First-principles data

We ran transition-state theory on RPBE with PBEsol's prefactor on a lone rhodium adatom at a B step on Rh(111) whose edge has nickel in every second site (remark: the same calculation in r2SCAN+rVV10 missed its lab check on barriers; the program warned about an electronic state; functionals disagree on its spin; the slab's magnetism may be an artefact; the added element's arrangement is assumed) and found that its rate per path of hopping on the terrace (25 °C) is 2.3e+09 s⁻¹, its rate per path of hopping on the terrace (100 °C) is 9.2e+09 s⁻¹, its rate per path of hopping on the terrace (250 °C) is 4.5e+10 s⁻¹ and its rate per path of hopping on the terrace (400 °C) is 1.1e+11 s⁻¹.